First-principles data

cubic ordered Ba0.5Sr0.5Al2 (space group F-43m, no. 216) | r2SCAN | density of states at the Fermi energy 0.48 per eV per atom
monoclinic Cu4NiGe2S7 (space group C2, no. 5) | r2SCAN | density of states at the Fermi energy 0.046 per eV per atom
trigonal Pd4Cu3As2 (space group P-3m1, no. 164) | r2SCAN | density of states at the Fermi energy 0.31 per eV per atom
tetragonal CaNbIr (space group P4/nmm, no. 129) | r2SCAN | density of states at the Fermi energy 0.70 per eV per atom
orthorhombic CaIn2Sn2 (space group Cmcm, no. 63) | r2SCAN | density of states at the Fermi energy 0.54 per eV per atom
Sc3CuAl3Ge2 (space group P-62m) | r2SCAN | density of states at the Fermi energy 0.43 per eV per atom
tetragonal La2Cu3GaGe4 (space group P-4m2, no. 115) | r2SCAN | density of states at the Fermi energy 0.20 per eV per atom
Ti4Ta2Sn3C3 (space group C2/c) | r2SCAN | density of states at the Fermi energy 0.49 per eV per atom